Computed values

Calculations on CeFe2Si2 [I4/mmm] with DFT (r2SCAN) yield an energy of formation of -0.51 eV per atom.